Calculated properties

Sc3Rh2Pt in P4/mmm, -3% biaxial strain in the (001) plane, other dimensions held; v2-sregTM; calculated energy band gap: 0.00 eV